First-principles data

With LDA, we obtain for rhombohedral zinc silicon nitride (space group R3m) (under biaxial strain of -0.5% in the (101̄0) plane) a calculated smallest direct gap of 0.927 eV.
Calculations on h-BN-type magnesia (under 8 GPa pressure) with HLE17 yield a calculated smallest direct gap of 5.033 eV. When MgO (NaCl type, Fm-3m) at ambient pressure is measured, the band gap is 8.0 eV.